vdW-DF-cx gives MgO2H2 in I41/amd a magnetic moment per atom of 0.0 μB per atom.
r2SCANh gives hafnium titanate (HfTiO4) in C2/c a magnetic moment per atom of 0.0 μB per atom.
PBE predicts that La2Pd9Al8 in R-3m has a magnetic moment per atom of 0.0 μB per atom.
r2SCAN+rVV10 gives mercuric oxide (HgO) in I4/m a magnetic moment per atom of 0.0 μB per atom.